Calculations on FeRe2CSn (P4/mmm) with MACE-MPA-0 (machine-learned potential) (remark: not the ground state) yield a ΔEf of 0.29 eV/atom.

Calculations on LiBiTeO6 (Imma) with MACE-MPA-0 (machine-learned potential) yield a ΔEf of -1.13 eV/atom.